Simulation summary

compound & symmetry & theory & average volume per atom [Å3/atom] \\
\hline
Sr$_{7}$HfN$_{6}$ & Pbcn & DFT-r2SCAN & 20.1 \\
Nb4FeRu5 & C2/m & DFT-r2SCAN & 15.2 \\